compound & method & shortest bond from adsorbate Ir to surface Ir [Å] & shortest bond from adsorbate C to surface Ir [Å] & longest Ir-C bond length within the adsorbate [Å] & longest C-O bond length within the adsorbate [Å] \\
\hline
Ir(CO)2 on Ir(211) & rev-vdW-DF2 & 2.66 & 2.04 & 2.04 & 1.18 \\